Calculations on C_Te in tellurium-I with HSE06 (remark: a further charge may be stable; this method missed its lab check) yield a highest stable defect charge state of 0.00 e and a minimum stable charge q_min of -2 e.

With HSE06, we obtain for Mo_Nb in zeta-niobium(V) oxide a highest stable defect charge state of 1 e.